Simulation summary

formula; space group; system; functional; result
β-Ga2O3; C2/m; Ca on Ga's site next to a vacancy of Ga, charge -1, spin 1/2, on the Ga site with 4 O at a mean 1.84 Å and the Ga site with 6 O at a mean 2.00 Å, about C1 symmetry, nucleus: Ga with 6 O at 1.93 to 2.18 Å, 2.18 Å from the atom with the most spin; HSE06; "quadrupole coupling eQVzz/h of ⁶⁹Ga 22.4 MHz; field-gradient asymmetry η 0.56; net spin on the atom (in its Voronoi cell) 0.002 electrons; net s spin on the atom (in its PAW sphere) -0.001 electrons; net d spin on the atom (in its PAW sphere) 0.002 electrons"
Ga1 N1; -; calcium atom occupying a gallium lattice site next to a cadmium atom occupying a gallium lattice site, charge -1, spin 1/2, about Cs symmetry, nucleus: Ga with 4 N at 1.90 to 1.94 Å, 1.9 Å from the atom with the most spin, mean of 2 alike; HSE06; "quadrupole coupling eQVzz/h of ⁶⁹Ga 11.5 MHz; field-gradient asymmetry η 0.53; net spin on the atom (in its Voronoi cell) -0.006 electrons; net s spin on the atom (in its PAW sphere) -0.005 electrons; net p spin on the atom (in its PAW sphere) -0.012 electrons; net d spin on the atom (in its PAW sphere) 0.009 electrons"